Computed values

compound	symmetry	system	functional	d_min(As–As) [angstrom]
monoclinic Ti2Sn2AsSe7	Cm, #8	near configuration	PBE+D3(BJ)	2.514